Computed values

| crystal | symmetry | system | theory | substitution energy [eV] |
|---|---|---|---|---|
| HfZrCN | P3m1 | S substituting for N (site 1 of 3), 1 in 9 | r²SCAN | 1.94 |